Calculated properties

bare TiN(100), reaction MoOF4 → MoOF3* + F* at a full inhibitor layer of butanethiol (bound by BuSH → C4H9S* + ½ H2; 5.6 per nm²), less one molecule per cell,, 1.78 nm² cell
functional: rev-vdW-DF2//r²SCAN+rVV10
remark: not checked against measurements; from a constrained structure, not a true saddle; the inhibitors move aside, over an unknown barrier; the reference layer relaxed to a lower form; the top may be a constrained point on the way into the layer
ΔE‡ relative to the separated reactants: -0.56 eV
increase in TS energy caused by the inhibitor, relative to the uninhibited surface, each at its best site: 2.69 eV

NH₂/NH-terminated amorphous Si₃N₄ (4.3 NH₂/nm², 4.3 NH/nm²), reaction [C2H3O2]* + Ru(C6H6)(chd) → [C2H3O2]Ru(C6H6)* + chd (Ru(C6H6)(chd) = (benzene)(1,3-cyclohexadiene)ruthenium) at a full inhibitor layer of acetic acid (bound by AcOH + NH2* → C2H3O2* + NH3; 4.3 per nm²), 1.16 nm² surface unit cell
functional: rev-vdW-DF2//r²SCAN+rVV10
remark: not checked against measurements; from a constrained structure, not a true saddle; its edge-sharing tetrahedra may be unusually reactive; one patch of a glass that a learned potential made; the slab has a lower form; the true top may be higher
ΔE‡ relative to the separated reactants: 2.82 eV
activation energy from the adsorbed state: 3.53 eV

OH-terminated amorphous SiO₂ (4.1 OH nm⁻²), reaction O-H* + Ru(tmm)(CO)3 → O-Ru(CO)3(tmm·H)* (Ru(tmm)(CO)3 = tricarbonyl(trimethylenemethane)ruthenium) at a full inhibitor layer of trimethoxy(propyl)silane (bound by Si(nPr)(OMe)3 + H* → SiC5H13O2* + CH4O; 2.8 per nm²), less one molecule per cell,, 1.45 nm² surface unit cell
functional: r²SCAN+rVV10
remark: not checked against measurements; an unconfirmed saddle; one patch of a glass that a learned potential made; the slab has a lower form
ΔE‡ relative to the separated reactants: 0.65 eV
activation energy from the adsorbed state: 1.49 eV
increase in TS energy caused by the inhibitor, relative to the uninhibited surface, each at its best site: 0.48 eV

OH-terminated amorphous HfO₂ (6.7 OH nm⁻²), reaction [C4H11O3P]* + Ru(tmm)(CO)3 → [C4H11O3P]Ru(tmm)(CO)2* + CO (Ru(tmm)(CO)3 = tricarbonyl(trimethylenemethane)ruthenium) at a full inhibitor layer of butylphosphonic acid (bound by BuPO3H2 + OH* → PC4H10O3* + H2O; 3.3 per nm²), 1.19 nm² surface unit cell
functional: r²SCAN+rVV10
remark: not checked against measurements; one patch of a glass that a learned potential made
ΔE‡ relative to the separated reactants: 1.73 eV
activation energy from the adsorbed state: 2.32 eV
reaction energy with the products still adsorbed, referenced to the separated reactants: 1.35 eV
ΔE_rxn (separated reactants → separated products): 1.49 eV

OH-terminated amorphous Al₂O₃ (7.2 OH nm⁻²), reaction [C2H3O2]* + Ru(EtCp)2 → EtCp* + [C2H3O2]Ru(EtCp)* (Ru(EtCp)2 = bis(ethylcyclopentadienyl)ruthenium) at a full inhibitor layer of acetic acid (bound by AcOH + OH* → C2H3O2* + H2O; 5.4 per nm²), 1.11 nm² surface unit cell
functional: optB88-vdW//r²SCAN+rVV10
remark: not checked against measurements; from a constrained structure, not a true saddle; one patch of a glass that a learned potential made; the reference layer relaxed to a lower form; the slab has a lower form
ΔE‡ relative to the separated reactants: 4.08 eV

amorphous Si-O-C network in which 9% of the atoms are C and none are H (model stoichiometry Si₄₂C₁₀O₆₄), reaction Si-O + HCl → Si-Cl + H-O of one molecule with one Si-O bond, a single 1.7 Å bond, picked for its low TS energy, between the attacked Si (bound to 3 O, 1 C) and the leaving O (bound to 2 Si, bond angle 125°)
functional: rev-vdW-DF2 on r²SCAN+rVV10 geometries
remark: barely checked against measurements; the glass is a bond-switching model; probably about 0.2 eV too low, to judge by coupled cluster on molecules
E(TS) − E(free molecule) − E(empty glass): 0.37 eV
activation energy relative to the molecule's lowest-energy state next to the bond: 0.85 eV

clean Cu(111) surface, reaction [C4H10N]* + Ru(EtCp)2 → EtCp* + [C4H10N]Ru(EtCp) (Ru(EtCp)2 = bis(ethylcyclopentadienyl)ruthenium) at a full inhibitor layer of butylamine (bound by BuNH2 → C4H10N* + ½ H2; 6.1 per nm²), 1.48 nm² surface unit cell
functional: rev-vdW-DF2//r²SCAN+rVV10
remark: not checked against measurements; a surface atom is drawn up, over an unknown barrier; an inhibitor lifts off the surface, over an unknown barrier; from a constrained structure, not a true saddle
ΔE‡ relative to the separated reactants: 5.28 eV
activation energy from the adsorbed state: 5.65 eV

amorphous phase of CaMgSi₂O₆, reaction Ca-O + H2O → Ca-OH + H-O of one molecule with one Ca-O bond, minimum over the sampled bonds of this type
functional: rev-vdW-DF2 on r²SCAN+rVV10 geometries
remark: barely checked against measurements; a learned potential made the glass; probably about 0.2 eV too low, to judge by coupled cluster on molecules; the search is unsure in glasses with a metal; the molecule may have easier ways to react
E(TS) − E(free molecule) − E(empty glass): -0.25 eV

clean Mo(110) surface, reaction [C2H3O]* + Ru(EtCp)2 → EtCp* + [C2H3O]Ru(EtCp)* (Ru(EtCp)2 = bis(ethylcyclopentadienyl)ruthenium) at a full inhibitor layer of acetic acid (bound by AcOH → C2H3O* + O* + ½ H2; 3.9 per nm²), 1.54 nm² surface unit cell
functional: optB88-vdW//r²SCAN+rVV10
remark: not checked against measurements; an unconfirmed saddle; its electronic state is in doubt
ΔE‡ relative to the separated reactants: 1.87 eV
activation energy from the adsorbed state: 3.06 eV

P-doped silica glass (PSG, atomic P/Si = 1/8, Si₃₂P₄O₇₄ supercell), reaction Si-O + HF → Si-F + H-O of one molecule with one Si-O bond, single site chosen for a low-energy product: bond length 1.63 Å, Si under attack with 4 O neighbors, departing O with 2 Si neighbors and a bond angle of 156°
functional: rev-vdW-DF2 on r²SCAN+rVV10 geometries
remark: barely checked against measurements; the glass is a bond-switching model; probably about 0.2 eV too low, to judge by coupled cluster on molecules
E(TS) − E(free molecule) − E(empty glass): 1.12 eV
activation energy relative to the molecule's lowest-energy state next to the bond: 1.00 eV

OSG (SiCOH) with one methyl group per Si atom (modeled as Si₂₂C₂₂O₃₃H₆₆), reaction Si-O + H2 → Si-H + H-O of one molecule with one Si-O bond, minimum over the sampled bonds of this type
functional: rev-vdW-DF2 on r²SCAN+rVV10 geometries
remark: barely checked against measurements; the glass is a bond-switching model; probably about 0.2 eV too low, to judge by coupled cluster on molecules
E(TS) − E(free molecule) − E(empty glass): 2.35 eV

clean Ru(0001) surface, reaction Ru(dmbd)(CO)3 → Ru(dmbd)(CO)2* + CO* (Ru(dmbd)(CO)3 = tricarbonyl(2,3-dimethylbutadiene)ruthenium) at a full inhibitor layer of butanethiol (bound by BuSH → C4H9S* + ½ H2; 5.7 per nm²), 1.57 nm² surface unit cell
functional: optB88-vdW//r²SCAN+rVV10
remark: not checked against measurements; other bonds change too; the inhibitors move aside, over an unknown barrier; the top may be a constrained point on the way into the layer
ΔE‡ relative to the separated reactants: 3.42 eV

clean W(110) surface, reaction MoCl5 → MoCl4* + Cl* at a full inhibitor layer of diethyl disulfide (bound by Et2S2 → 2 C2H5S*; 2.7 per nm²), less one molecule per cell,, 1.48 nm² surface unit cell
functional: optB88-vdW//r²SCAN+rVV10
remark: not checked against measurements; from a constrained structure, not a true saddle; the inhibitors move aside, over an unknown barrier
ΔE‡ relative to the separated reactants: -5.66 eV
activation energy from the adsorbed state: 0.50 eV
increase in TS energy caused by the inhibitor, relative to the uninhibited surface, each at its best site: 0.34 eV

amorphous phase of Si₂N₂O, reaction Si-N + NH3 → Si-NH2 + H-N of one molecule with one Si-N bond, one representative bond, d(Si–N) = 1.72 Å, forming ∠Si–N–Si = 118° and 128°, attacked Si bound to 4 N, leaving N to 3 Si
functional: r²SCAN on r²SCAN+rVV10 geometries
remark: barely checked against measurements; a learned potential made the glass; probably about 0.2 eV too low, to judge by coupled cluster on molecules; the attacked bond doesn't fully break
E(TS) − E(free molecule) − E(empty glass): 3.02 eV
activation energy relative to the molecule's lowest-energy state next to the bond: 1.98 eV

amorphous phase of GeS₂, reaction S-S + HF → S-F + H-S of one molecule with one S-S bond, minimum over the sampled bonds of this type
functional: r²SCAN+rVV10
remark: barely checked against measurements; a learned potential made the glass; probably about 0.2 eV too low, to judge by coupled cluster on molecules
E(TS) − E(free molecule) − E(empty glass): 1.80 eV

bare C54-TiSi₂(001) slab, reaction Hf(NMe2)4 → C8H23HfN4* + H* (by C-H scission; Hf(NMe2)4 = tetrakis(dimethylamido)hafnium) at a full inhibitor layer of butanethiol (bound by BuSH → C4H9S* + H*; 5.1 per nm²), 1.57 nm² surface unit cell
functional: rev-vdW-DF2//r²SCAN+rVV10
remark: not checked against measurements; a higher saddle may lie on the way; an unconfirmed saddle; the slab has a lower form
ΔE‡ relative to the separated reactants: 2.92 eV
activation energy from the adsorbed state: 3.40 eV
increase in TS energy caused by the inhibitor, relative to the uninhibited surface, each at its best site: 5.18 eV